RPBE on r²SCAN geometries predicts that an In atom occupying an Ir site in amorphous Ir45Ta55 (mean over sites) (remark: the same calculation in r2SCAN missed its lab check; a learned potential made the glass; some hops end in hardly any well; only 2 sites gave a value; sites were chosen for an easy hop of the host's atom) has a relative activation energy for vacancy hopping vs Ir (barrier difference less binding) of -0.61 eV.